When In2BiSb (space group P-4m2) is calculated with r2SCAN+rVV10, the occupation n_5s per In atom is 1.2, the mean energy of the filled indium 5s states measured from the Fermi level is -5.78 eV, the occupation n_5p per In atom is 1.8, the occupation n_6s per Bi atom is 1.6, the mean energy of the filled bismuth 6s states measured from the Fermi level is -10.96 eV and the occupation n_6p per Bi atom is 3.4.

We ran r2SCAN+rVV10 on Sr2Pd4SnBi3 (space group P-4m2) and found that its occupation n_4d per Pd atom is 9.4, its mean energy of the filled palladium 4d states measured from the Fermi level is -3.11 eV, its occupation n_5s per Sn atom is 1.6, its mean energy of the filled tin 5s states measured from the Fermi level is -7.33 eV, its occupation n_5p per Sn atom is 2.9 and its mean energy of the filled tin 5p states measured from the Fermi level is -2.80 eV.